According to PBE, ordered Ge0.875Si0.125 in P3m1 has an average volume per atom of 23 Å3/atom. According to PBE, MnCu4In in P63mc has a magnetization M of 0.7 Bohr magnetons per atom. According to PBE, Ga3AsSb2 in P3m1 has an enthalpy of formation of -0.2 eV/atom. At the RPBE+U level, Mn2PCl in P3m1 (non-spin-polarized) shows a D(E) averaged from about 0.2 eV below to about 0.2 eV above E_F of 0.577 states/eV per atom and a mean magnitude of the group velocity on the Fermi surface of 1.677 10⁵ m/s. At the PET-OMat-S (machine-learned potential) level, Sn6C5Ge in P3m1 (at 4 GPa) shows an average volume per atom of 17 Å3/atom. At the r2SCAN level, Ti3AlN in Pm-3m (ε_biax = -0.75% in the (001) plane) shows an average volume per atom of 14 Å3/atom. At the PBEsol level, Ba2PbTiO6 in Pmm2 shows an electron effective mass m* of 0.30 m_e. At the LDA level, TlAlTe2 in I4/mcm shows an elastic modulus C33 of 78.46 GPa, an elastic modulus C44 of 20.77 GPa, a Hill-averaged Poisson ratio of 0.263, a longitudinal sound velocity v_l (polycrystalline) of 2.874 km s⁻¹, a polycrystalline transverse sound velocity of 1.629 km s⁻¹ and a Debye temperature (elastic) of 175.0 K.